| Compound | Case | Theory | Remark | Areal binding energy per interlayer interface [meV/Å^2] |
|---|---|---|---|---|
| a 5-layer stack of BN in Ab Bc Ab Bc Ca stacking | sites lettered from the bottom, anions in capitals | optB86b-vdW | not checked against measurements; this method probably binds layers somewhat too strongly | 25.54 |
| AbA-BcB-AbA-BcB-AbA-BcB-stacked 6-layer MoS2 | bottom-up stacking notation, uppercase anions | optB86b-vdW | not checked against measurements; this method probably binds layers somewhat too strongly | 25.23 |